Calculated properties

compound, symmetry, case, functional, remark, result
α-Nb2C, Pnma, "Cr_Nb (site 2 of 2), 1 in 16", r2SCAN-L, -, average DOS within approximately ±0.4 eV of the Fermi level 0.440 states/eV per atom
Hf4NiSi (hafnium nickel silicide), P4/mcc, "(1 0 1) face, 8.0 Å film", HSE06, -, average DOS within approximately ±0.2 eV of the Fermi level 0.648 states/eV per atom
Ba3Pd4Au4, I-42m, "neutral H interstitial, 33-atom cell, from the pure elements", PBEsol, -, E_f -0.22 eV
Hf6FeNi intermetallic, I4/mmm, -, PBEsol, without LO-TO splitting, top zone-centre optical mode 158 1/cm